Calculated properties

formula	symmetry	case	functional	remark	result	experimental value
NiAs-type AlAs	P63/mmc	+2% uniaxial strain along [0001], other dimensions held	HSEsol+SOC	-	calculated energy band gap 0.00 eV	unstrained AlAs (zincblende, F-43m): band gap = 2.15 eV (298 K)
Ba2CuP2	Cmc2_1	+4.5% shear deformation between [100] and [001]	DFT-HSE06	-	calculated energy band gap 0.00 eV	-
TaMo4Se10	P1	P = 4.5 GPa	rev-vdW-DF2	-	atomic volume 19.1 Å3/atom	-
WRuCoAl	Pmmm	-	DFT (LDA)	-	magnetocrystalline anisotropy energy (MAE, easy axis positive) 0.206 meV atom⁻¹; magneto-crystalline anisotropy energy (MAE) per volume (positive values favour an easy axis) 2.532 MJ/m³; orbital magnetic moment of the most magnetic element 0.102 Bohr magnetons; Voigt-Reuss-Hill Poisson ratio ν_VRH 0.372; polycrystalline longitudinal sound velocity 5.524 km/s; shear sound speed (polycrystalline) 2.497 km/s	-
Mn2GeAl	P4/mmm	-	DFT-PBEsol	-	wavenumber of the lowest-lying optical phonon at the Brillouin zone centre (negative if imaginary) 166.6 cm^-1	-
Pd12AuPb3	P4/mmm	-	WC	doubtful: it includes the strain energy of another functional's geometry	enthalpy of formation -0.22 eV atom⁻¹	-
SnMgSSe	-	2D form	DFT-HSE06	-	calculated direct gap E_g,dir 2.424 eV	-
NaAuO2	C2/m	-	MACE-MPA-0 (machine-learned potential)	-	atomic volume 14.3 Å3/atom	-